Simulation summary

formula, space group, functional, formation energy [eV/atom]
orthorhombic Ni2Zr, "Cmcm, no. 63", DFT (r2SCAN), -0.43
W3MoFe8, P3m1, DFT (r2SCAN), 0.14
triclinic CrVP2O8F2, "P-1, no. 2", r2SCAN+U, -2.48
orthorhombic BiY5Te4, "Immm, no. 71", r2SCAN+rVV10, -1.47